r2SCAN+rVV10 gives CV2 (space group Pbcn) (at 10 GPa) a density of states within about 0.4 eV of the Fermi energy of 0.554 states/eV per atom.

SevenNet-l3i5 (machine-learned potential) gives AlNbO4 (space group Cmcm, orthorhombic) a compression modulus of 89 GPa.

HSE gives MgGa2Te4 (space group C2, monoclinic) (remark: doubtful: it includes the strain energy of another functional's geometry) an E − E(I-42m ordering) of -25.29 meV atom⁻¹.

HSE predicts that ordered Mg0.5Cd0.5H2F4 (space group F222, orthorhombic) has a calculated min. direct gap of 7.858 eV and a direction-averaged hole mass mh (harmonic mean) of 1.883 m₀.